First-principles data

Fe1 Li1 Nb1 O4 [Imma], +2.4% axial strain in the [100] direction
functional: DFT-LDA
longest Li bond length in the first coordination shell: 1.987 Å
average lateral strain: -0.731 %

C2 Li3 Sn1 [Imm2], P = 2 GPa
functional: DFT (PBE)
longest Li bond length in the first coordination shell: 2.294 Å
relative volume variation: -7.103 %